DFT results

Q: What does DFT-r2SCAN give for CsPaO3 in Pm-3m?
A: The density is 7.87 g/cm³, the energy above competing phases is -152 meV/atom and the cohesive energy is 6.41 eV/atom.

Q: What does r2SCAN+rVV10 give for monoclinic ZrNiSe2 in P21/m, no. 11 (NM calculation)?
A: The density is 6.62 g/cm³, the cohesive energy is 5.19 eV/atom and the states at Fermi level is 0.116 per eV per atom.

Task: estimate the DFT-r2SCAN result for tetragonal Sn2Li5Na in I41/amd, no. 141.
Answer: density 3.20 g/cm³, energy above competing phases 28 meV/atom, cohesive energy 2.31 eV/atom and states at Fermi level 0.39 per eV per atom

Q: What does DFT-r2SCAN give for orthorhombic AcBO3 in Pnma, no. 62?
A: The density is 7.01 g/cm³, the energy above competing phases is -145 meV/atom and the cohesive energy is 7.01 eV/atom.

Q: What does DFT-r2SCAN give for orthorhombic Ga2PdTh in Cmcm, no. 63?
A: The density is 10.11 g/cm³, the energy above competing phases is 29 meV/atom, the cohesive energy is 4.70 eV/atom and the states at Fermi level is 0.24 per eV per atom.

Task: estimate the DFT-r2SCAN result for orthorhombic Tl2HgSr in Cmcm, no. 63.
Answer: density 9.77 g/cm³, energy above competing phases 11 meV/atom, cohesive energy 1.97 eV/atom and states at Fermi level 0.48 per eV per atom

Task: estimate the r2SCAN+rVV10 result for Y2Ni2In in Cmmm.
Answer: density 6.78 g/cm³, energy above competing phases -30 meV/atom, cohesive energy 4.76 eV/atom and states at Fermi level 0.52 per eV per atom

Task: estimate the DFT-PBEsol result for cubic TaBaO3 in Pm-3m, no. 221.
Answer: density 9.02 g/cm³ and states at Fermi level 0.23 per eV per atom

Q: What does DFT-PBEsol give for tetragonal Zn2Pt2Ba in I4/mmm, no. 139?
A: The density is 10.75 g/cm³ and the states at Fermi level is 0.39 per eV per atom.

Task: estimate the r2SCAN+rVV10 result for RbYSe4 in P4/nbm.
Answer: density 4.90 g/cm³, energy above competing phases -7 meV/atom and cohesive energy 4.03 eV/atom

Q: What does r2SCAN+rVV10 give for tetragonal AgSr2 in I4/mmm, no. 139?
A: The density is 4.25 g/cm³ and the cohesive energy is 2.49 eV/atom.

Q: What does DFT-r2SCAN give for cubic TlCd3K2 in P4332, no. 212?
A: The density is 5.67 g/cm³, the energy above competing phases is 38 meV/atom, the cohesive energy is 1.26 eV/atom and the states at Fermi level is 0.57 per eV per atom.